{"formula": "the reaction cyclo[CCCHCHCH]* → CHCHCCCH* on Co/Si-terminated CoSi(100) precovered with 16.2 Si per nm²", "case": "1.17 nm² cell", "xc": "optB88-vdW//rev-vdW-DF2", "remark": "not checked against measurements; the surface itself rearranges; the layer rearranges into a lower form than its reference; an adsorbed state may be short-lived; the layer is metastable", "reaction energy (each species adsorbed separately) [eV]": 1.06}
{"formula": "SiH3Cl* ⟶ SiH2Cl* + H* at the Si-terminated (011) facet of RhSi (MnP structure type, lattice constants b < a < c)", "xc": "harmonic transition-state theory on r2SCAN+rVV10//rev-vdW-DF2", "remark": "the same calculation in rev-vdW-DF2 missed its lab check on barriers", "log10 of the forward rate constant in s⁻¹ (200 °C)": 10.5, "log10 of the forward rate constant in s⁻¹ (300 °C)": 10.9, "log10 of the forward rate constant in s⁻¹ (400 °C)": 11.1, "log10 of the backward rate constant in s⁻¹ (300 °C, per site at unit coverages)": 1.2, "log10 of the reaction probability per collision from the gas (300 °C)": -0.1}